Computed values

We ran PBE0-D3(BJ) on the gas-phase reaction NHBr2 → NBr2 + H and found that its N-H internuclear distance to the outgoing ligand in the undissociated reactant is 1.019 angstrom, its Wiberg-Mayer bond order to the leaving group (total) is 0.87, its k_rel (relaxed force constant) of the bond undergoing dissociation is 674 N/m, its net Bader charge on the leaving group in the reactant is 0.41 e and its bond snapping energy (electronic, unrelaxed fragments) is 361 kJ mol⁻¹.